Simulation summary

| compound | space group | theory | total magnetic moment per atom [Bohr magnetons per atom] |
|---|---|---|---|
| monoclinic CaFeO3 (calcium iron oxide) | P21/m, No. 11 | r²SCAN | 0.0 |